Task: estimate the HSE06 on r2SCAN geometries result for an O atom (bonded to 2 In, 1 Ga and 1 Zn; 3.47 Å from the defect) at an O vacancy holding two H (charge +2; as one H on metal and a hydroxyl; the missing O was bonded to 3 In and 1 Ga; nearest metals Ga at 1.9 Å, In at 2.3 Å, In at 2.4 Å, In at 2.6 Å and In at 3.5 Å) in InGaZnO4 in a low-density amorphous state at 5.53 g/cm³ (remark: such values missed their lab check; a learned potential made the glass; includes a lasting rearrangement of the glass).
Answer: nuclear quadrupole coupling constant C_Q of ¹⁷O 3.96 MHz